Calculated properties

formula  case  theory  remark  IR intensity per cell with the field normal to the surface [km/mol]
hydroxylated (101) face of α-cristobalite SiO$_2$ with 4.9 OH nm⁻² present as single silanols  band of the bend of OH bonded to Hf and Si (one mode per cell) at the reacting site after the step O-H* + HfCp(NMe2)3 → O-Hf(NMe2)3* + CpH, supercell cross-section 1.6 nm²  rev-vdW-DF2  not checked against measurements; the product may have lower forms  49